DFT results

Compound & Symmetry & Functional & Spectral width of the hyperbolic regime [eV] & Mean imaginary part of the interband dielectric function from 800 to 2500 nm \\
\hline
Ca3Hf2N6Nb & C2/m & DFT (r2SCAN) & 0.00 & 0.83 \\
InIrMg & Fddd & DFT (r2SCAN) & 0.00 & 30 \\
In3MgSr2 & Cm & DFT (r2SCAN) & 0.00 & 24 \\
La3As2Se & Immm & r2SCAN+rVV10 & 0.00 & 0.19 \\
Al4Au3Ba2Mg & P-4m2 & DFT (r2SCAN) & 0.00 & 31 \\
Ga7Ni2Y3 & Cmmm & DFT (r2SCAN) & 0.00 & 40 \\
In2Ga & C2/m & DFT (r2SCAN) & 0.00 & 61 \\
Mg2Cu5Zn5 & Pmmm & DFT (r2SCAN) & 0.00 & 35 \\
Mg6RhPt2 & P-3m1 & DFT (r2SCAN) & 0.00 & 39 \\
Cu3Ga4Hf2 & Cmce & DFT (r2SCAN) & 0.00 & 44 \\
AlMg3Sn2 & Cmmm & DFT (r2SCAN) & 0.28 & 32 \\
La6Ag5 & Immm & DFT (r2SCAN) & 0.00 & 27 \\
Sc5Mg2Ni2Au & P4/mbm & DFT (r2SCAN) & 0.00 & 41 \\
Sr3Pd4Si4 & Immm & DFT (r2SCAN) & 0.00 & 32 \\
YSc2Au & Immm & DFT (r2SCAN) & 0.00 & 34 \\
Mg5Pt6Zn & Immm & DFT (r2SCAN) & 0.00 & 21 \\
Ga2In2Zn & P4/mbm & DFT (r2SCAN) & 0.00 & 93 \\
Ga3RhTi4 & P4/mmm & DFT (r2SCAN) & 0.00 & 41 \\
Al2MnSc6 & P-62m & DFT (r2SCAN) & 0.00 & 33 \\
Bi4La5Se & Immm & r2SCAN+rVV10 & 0.00 & 3.5 \\
BaRh3Si2 & P6/mmm & DFT (r2SCAN) & 0.00 & 24 \\
AuGa7Sr2 & P4mm & DFT (r2SCAN) & 0.00 & 26 \\
CrGe2Ni9 & P4/mmm & DFT (r2SCAN) & 0.00 & 61 \\
Ag4Al4Mg3 & Immm & DFT (r2SCAN) & 0.00 & 52 \\